| Compound | Case | Functional | Remark | Result |
|---|---|---|---|---|
| hydrogen-terminated Si(001)-2×1 surface | reaction SnCl2(g) + H* → SnHCl2* (insertion in a surface bond) at a surface Ge atom next to Ge, A_cell = 2.36 nm² | RPBE//r2SCAN+rVV10 | not checked against measurements | reaction barrier with respect to the adsorbed initial state 1.24 eV; barrier height measured from the separated reactants 1.54 eV; reverse barrier 1.45 eV; overall barrier E_b (biggest climb from any state to a downstream state in the energy diagram) 1.54 eV |
| bilayer α-In₂Se₃ with oppositely polarized layers (tetrahedral sides outward) sliding from AbBcA BaCcB into AbBcA CbAaC registry | anion sites in capitals, lowest plane first, at a biaxial strain of +1% | LDA | the same calculation in r2SCAN+rVV10 missed its lab check | width of a shear stacking boundary according to the Frenkel-Kontorova model 2.97 nm |